Calculated properties

allabogdanite (Fe2P) (Pnma) was studied in r2SCAN, where its μ_0M (r2SCAN) equals 1.07 T.

CrF3 (R-3) was studied in r2SCAN, where its μ_0M (r2SCAN) equals 0.67 T.

TcRaI6 (R-3m) was studied in r2SCAN, where its μ_0M (r2SCAN) equals 0.00 T.

Within r2SCAN, Os2LiCsO6 (P6_3/mmc) is found to have a μ_0M (r2SCAN) of 0.00 T.